Simulation summary

MoSe2: monolayer MoSe2 with 1 F, 2 Mo, 1 O and 2 H added, structure 95dfd4
functional: PBEsol
energy change from the start: -1.54 eV